DFT results

A Ga atom (bonded to 4 O; 3.04 Å from the defect) at an O vacancy (charge 0; the missing O was bonded to 1 Ga and 2 Zn; nearest metals Ga at 1.5 Å, Zn at 1.5 Å, Zn at 1.9 Å, Ga at 3.0 Å and Zn at 3.3 Å) in amorphous oxide of Ga and Zn in the atomic ratio 1:2 was studied in LAK on r²SCAN geometries (remark: such values missed their lab check; a learned potential made the glass), where its quadrupole coupling C_Q of ⁷¹Ga equals -8.1 MHz.
A Ga atom (bonded to 4 O; 3.13 Å from the defect) at an O vacancy holding one H (charge -1; as H on metal; the missing O was bonded to 1 Ga and 3 Zn; nearest metals Ga at 1.8 Å, Zn at 2.6 Å, Zn at 2.6 Å, Zn at 2.7 Å and Ga at 2.8 Å) in amorphous oxide of Ga and Zn in the atomic ratio 1:1 was studied in LAK on r²SCAN geometries (remark: such values missed their lab check; a learned potential made the glass; metals trap two of the electrons; includes a lasting rearrangement of the glass), where its quadrupole coupling C_Q of ⁷¹Ga equals 14.2 MHz.
Within DFT (r2SCAN), a Ga atom (bonded to 4 O at 1.83 to 1.85 Å) in amorphous oxide of In and Ga in the atomic ratio 1:2 (undefected host, quenched structure no. 7) (remark: such values missed their lab check; a learned potential made the glass; the sign means little, as η is near 1) is found to have a quadrupole coupling C_Q of ⁷¹Ga of -13.7 MHz and a field-gradient asymmetry η of 0.93.
Within DFT (r2SCAN), a Ga atom (bonded to 5 O at 1.85 to 2.11 Å) in a-InGaZnO (In:Ga:Zn = 1:4:1) (undefected host, quenched structure no. 5) (remark: such values missed their lab check; a learned potential made the glass) is found to have a quadrupole coupling C_Q of ⁷¹Ga of 13.7 MHz and a field-gradient asymmetry η of 0.86.
A Ga atom (bonded to 5 O at 1.85 to 2.24 Å) in amorphous oxide of Ga and Zn in the atomic ratio 2:1 (undefected host, quenched structure no. 6) was studied in HSE06 on r²SCAN geometries (remark: such values missed their lab check; a learned potential made the glass), where its quadrupole coupling C_Q of ⁷¹Ga equals -15.1 MHz.
Within DFT (r2SCAN), a Ga atom (bonded to 4 O; 3.46 Å from the defect) at an O vacancy holding one H (charge -1; as H on metal; the missing O was bonded to 2 In and 2 Ga; nearest metals Ga at 1.8 Å, In at 2.3 Å, In at 2.6 Å, Ga at 3.4 Å and Ga at 3.5 Å) in amorphous oxide of In and Ga in the atomic ratio 3:1 (remark: such values missed their lab check; a learned potential made the glass; the structure isn't a minimum in HSE06; it may ionize in a larger cell; metals trap two of the electrons, and in HSE06 such forms are almost never as stable as charge +1; includes a lasting rearrangement of the glass) is found to have a quadrupole coupling C_Q of ⁷¹Ga of -12.3 MHz and a field-gradient asymmetry η of 0.54.
A Ga atom (bonded to 5 O; 3.03 Å from the defect) at interstitial H (charge +1; as a hydroxyl; nearest metals Ga at 2.4 Å, Ga at 2.5 Å, Ga at 2.8 Å, Ga at 3.0 Å and Ga at 3.1 Å) in non-crystalline Ga₂O₃ was studied in LAK on r²SCAN geometries (remark: such values missed their lab check; a learned potential made the glass; includes a lasting rearrangement of the glass), where its quadrupole coupling C_Q of ⁷¹Ga equals -18.6 MHz.
Within LAK on r²SCAN geometries, a Ga atom (bonded to 4 O; 3.63 Å from the defect) at an O vacancy (charge +2; the missing O was bonded to 1 In, 1 Ga and 1 Zn; nearest metals In at 2.1 Å, Ga at 2.1 Å, Zn at 2.4 Å, In at 3.2 Å and Ga at 3.3 Å) in amorphous In-Ga-Zn oxide (In:Ga:Zn = 3:1:1) (remark: such values missed their lab check; a learned potential made the glass) is found to have a quadrupole coupling C_Q of ⁷¹Ga of 16.8 MHz.
A Ga atom (bonded to 4 O at 1.80 to 1.90 Å) in a-InGaZnO (In:Ga:Zn = 1:3:2) (undefected host, quenched structure no. 6) was studied in HSE06 on r²SCAN geometries (remark: such values missed their lab check; a learned potential made the glass; the sign means little, as η is near 1), where its quadrupole coupling C_Q of ⁷¹Ga equals -16.3 MHz.
Within DFT (r2SCAN), a Ga atom (bonded to 4 O; 2.77 Å from the defect) at an O vacancy holding two H (charge +2; as one H on metal and a hydroxyl; the missing O was bonded to 2 Ga and 1 Zn; nearest metals Ga at 1.6 Å, Zn at 2.7 Å, Ga at 2.8 Å, Ga at 2.8 Å and Ga at 3.1 Å) in a-InGaZnO (In:Ga:Zn = 1:2:1) (remark: such values missed their lab check; a learned potential made the glass) is found to have a quadrupole coupling C_Q of ⁷¹Ga of 27.9 MHz and a field-gradient asymmetry η of 0.28.
A Ga atom (with a share of the trapped electrons; neighbours O at 1.86, 1.92 and 2.08 Å; nearest metal Zn at 2.40 Å; 2.67 Å from the defect) at an O vacancy holding one H (charge -1; as H on metal; the missing O was bonded to 3 In and 1 Ga; nearest metals In at 2.2 Å, In at 2.6 Å, Ga at 2.7 Å, In at 2.8 Å and In at 3.3 Å) in a-InGaZnO (In:Ga:Zn = 5:1:6) was studied in HSE06 on r²SCAN geometries (remark: such values missed their lab check; a learned potential made the glass; it may ionize in a larger cell; metals trap two of the electrons, and in HSE06 such forms are almost never as stable as charge +1), where its quadrupole coupling C_Q of ⁷¹Ga equals 26.1 MHz and its field-gradient asymmetry η equals 0.26.
A Ga atom (bonded to 4 O; 2.26 Å from the defect) at an O vacancy holding two H (charge +2; as one H on metal and a hydroxyl; the missing O was bonded to 2 In and 2 Zn; nearest metals In at 2.1 Å, In at 2.1 Å, Zn at 2.2 Å, Zn at 2.5 Å and Ga at 3.4 Å) in InGaZnO₄ (amorphous, quench rate = 3 K/ps) was studied in LAK on r²SCAN geometries (remark: such values missed their lab check; a learned potential made the glass), where its quadrupole coupling C_Q of ⁷¹Ga equals 21.4 MHz.
A Ga atom (bonded to 4 O at 1.81 to 1.86 Å) in a-InGaZnO (In:Ga:Zn = 2:3:1) (undefected host, quenched structure no. 6) was studied in HSE06 on r²SCAN geometries (remark: such values missed their lab check; a learned potential made the glass), where its quadrupole coupling C_Q of ⁷¹Ga equals -11.5 MHz.
Within HSE06 on r²SCAN geometries, a Ga atom (with a share of the trapped electrons; neighbours O at 1.89, 1.98 and 2.00 Å; nearest metal Zn at 2.54 Å; 2.34 Å from the defect) at interstitial H (charge -1; as a hydroxyl; nearest metals Zn at 2.3 Å, Ga at 2.3 Å, Ga at 2.4 Å, Ga at 2.7 Å and Ga at 3.0 Å) in amorphous Ga-Zn oxide (Ga:Zn = 5:1) (remark: such values missed their lab check; a learned potential made the glass; metals trap two of the electrons; includes a lasting rearrangement of the glass) is found to have a quadrupole coupling C_Q of ⁷¹Ga of 43.2 MHz and a field-gradient asymmetry η of 0.26.
Within DFT (r2SCAN), a Ga atom (bonded to 5 O; to 4 O without the defect; 3.66 Å from the defect) at an O vacancy (charge +2; the missing O was bonded to 1 In and 2 Ga; nearest metals In at 2.4 Å, Ga at 2.9 Å, In at 3.3 Å, Ga at 3.4 Å and Ga at 3.5 Å) in amorphous In-Ga oxide (In:Ga = 1:1) (remark: such values missed their lab check; a learned potential made the glass; includes a lasting rearrangement of the glass) is found to have a quadrupole coupling C_Q of ⁷¹Ga of 12.9 MHz and a field-gradient asymmetry η of 0.64.
A Ga atom (bonded to 5 O; 3.37 Å from the defect) at interstitial H (charge -1; as H on metal; nearest metals In at 1.8 Å, In at 2.2 Å, Zn at 2.8 Å, In at 3.2 Å and Ga at 3.4 Å) in a-InGaZnO (In:Ga:Zn = 3:2:1) was studied in HSE06 on r²SCAN geometries (remark: such values missed their lab check; a learned potential made the glass; usually not the lowest form at this charge), where its quadrupole coupling C_Q of ⁷¹Ga equals 23.5 MHz.
A Ga atom (bonded to 4 O; 3.97 Å from the defect) at an O vacancy holding one H (charge -1; as H on metal; the missing O was bonded to 4 In; nearest metals In at 2.0 Å, In at 2.2 Å, In at 2.4 Å, In at 2.6 Å and Ga at 3.4 Å) in amorphous oxide of In and Ga in the atomic ratio 2:1 was studied in LAK on r²SCAN geometries (remark: such values missed their lab check; a learned potential made the glass; it may ionize in a larger cell; metals trap two of the electrons, and in HSE06 such forms are almost never as stable as charge +1; includes a lasting rearrangement of the glass), where its quadrupole coupling C_Q of ⁷¹Ga equals -26.6 MHz.
Within HSE06 on r²SCAN geometries, a Ga atom (bonded to 4 O at 1.80 to 1.88 Å) in a-InGaZnO (In:Ga:Zn = 2:1:2) (undefected host, quenched structure no. 7) (remark: such values missed their lab check; a learned potential made the glass) is found to have a quadrupole coupling C_Q of ⁷¹Ga of -16.3 MHz.
Within DFT (r2SCAN), a Ga atom (bonded to 4 O at 1.81 to 1.87 Å) (the 2nd highest in coupling of 3 such) in amorphous oxide of Ga and Zn in the atomic ratio 1:5 (undefected host, quenched structure no. 6) (remark: such values missed their lab check; a learned potential made the glass) is found to have a quadrupole coupling C_Q of ⁷¹Ga of 12.9 MHz and a field-gradient asymmetry η of 0.69.
Within DFT (r2SCAN), a Ga atom (with a share of the trapped electrons; neighbours O at 1.88, 1.88, 2.08 and 2.14 Å; nearest metal In at 2.71 Å; 1.79 Å from the defect) at an O vacancy with one H 2.3 Å away (charge -1; as H on metal; the missing O was bonded to 3 In and 1 Ga; the metals nearest to the vacant site are Ga at 1.8 Å, In at 2.1 Å, In at 2.3 Å, In at 2.7 Å and Zn at 3.0 Å) in a-InGaZnO (In:Ga:Zn = 3:1:2) (remark: such values missed their lab check; a learned potential made the glass; the structure isn't a minimum in HSE06; it may ionize in a larger cell; metals trap two of the electrons, and in HSE06 such forms are almost never as stable as charge +1; the sign means little, as η is near 1) is found to have a quadrupole coupling C_Q of ⁷¹Ga of -18.4 MHz and a field-gradient asymmetry η of 0.97.
Within DFT (r2SCAN), a Ga atom (bonded to 5 O; 3.44 Å from the defect) at interstitial H (charge -1; as H on metal; nearest metals In at 1.8 Å, In at 2.1 Å, In at 2.8 Å, Ga at 3.1 Å and In at 3.2 Å) in amorphous In-Ga-Zn oxide (In:Ga:Zn = 2:1:1) (remark: such values missed their lab check; a learned potential made the glass; usually not the lowest form at this charge) is found to have a quadrupole coupling C_Q of ⁷¹Ga of -12.3 MHz and a field-gradient asymmetry η of 0.78.
Within DFT (r2SCAN), a Ga atom (bonded to 4 O; 3.24 Å from the defect) at interstitial H (charge +1; as a hydroxyl; nearest metals Ga at 2.4 Å, Zn at 2.6 Å, Zn at 2.7 Å, In at 2.7 Å and Ga at 3.0 Å) in a-InGaZnO (In:Ga:Zn = 2:1:3) (remark: such values missed their lab check; a learned potential made the glass) is found to have a quadrupole coupling C_Q of ⁷¹Ga of -13.5 MHz and a field-gradient asymmetry η of 0.63.
Within DFT (r2SCAN), a Ga atom (bonded to 5 O; 3.46 Å from the defect) at an O vacancy (charge +2; the missing O was bonded to 3 Ga; nearest metals Ga at 1.4 Å, Ga at 2.2 Å, Ga at 2.4 Å, Ga at 3.4 Å and Ga at 3.5 Å) in amorphous oxide of In and Ga in the atomic ratio 1:5 (remark: such values missed their lab check; a learned potential made the glass; the structure isn't a minimum in HSE06; includes a lasting rearrangement of the glass) is found to have a quadrupole coupling C_Q of ⁷¹Ga of 21.3 MHz and a field-gradient asymmetry η of 0.22.